[r²SCAN] CrN3Sr [Cmcm]: R(450 nm) = 42 %, R(550 nm) = 46 %, R(633 nm) = 43 %, R(650 nm) = 43 %
[r²SCAN] Sr2IrInC [P4/mmm]: R(450 nm) = 44 %, R(550 nm) = 60 %, R(633 nm) = 62 %, R(650 nm) = 62 %
[r²SCAN] Ba2AgSn [Fm-3m]: R(450 nm) = 55 %, R(550 nm) = 48 %, R(633 nm) = 41 %, R(650 nm) = 42 %
[r²SCAN] Sr3Pd2Au9 [Immm]: R(450 nm) = 47 %, R(550 nm) = 46 %, R(633 nm) = 51 %, R(650 nm) = 52 %
[r²SCAN] N4TiV3 [Pm-3m]: R(450 nm) = 46 %, R(550 nm) = 54 %, R(633 nm) = 62 %, R(650 nm) = 62 %
[r²SCAN] CuMo4Nb5 [P4/mmm]: R(450 nm) = 56 %, R(550 nm) = 58 %, R(633 nm) = 62 %, R(650 nm) = 63 %
[r²SCAN] ordered Hf0.5Ti2.5N2 [C2/m]: R(450 nm) = 49 %, R(550 nm) = 54 %, R(633 nm) = 57 %, R(650 nm) = 58 %
[r²SCAN] In3Sr2Zn [Cm]: R(450 nm) = 59 %, R(550 nm) = 61 %, R(633 nm) = 58 %, R(650 nm) = 58 %